formula & symmetry & system & theory & remark & ballistic conductance per unit width for a Fermi level shift of -0.2 eV [G₀/nm] & ballistic conductance per unit width for a Fermi level shift of -0.1 eV [G₀/nm] & ballistic conductance per unit width for a Fermi level shift of +0.1 eV [G₀/nm] & ballistic conductance per unit width for a Fermi level shift of +0.2 eV [G₀/nm] \\
\hline
tetragonal NbP & I4$_{1}$md & isolated 1.17 nm thick (100) slab, 7-layer slab at 300 K, current in the [001] direction & PBEsol on rescaled r²SCAN geometries & not checked against measurements; functionals differ widely on its moments; very sensitive to the Fermi level & 2.78 & 2.36 & 2.00 & 2.69 \\
ZrN & Fm-3m & free-standing 0.69 nm thick (100) film, 3 atomic layers, 300 K, current along [001] & PBEsol + non-self-consistent spin-orbit coupling on rescaled r²SCAN geometries & not checked against measurements & 7.36 & 7.76 & 7.93 & 8.04 \\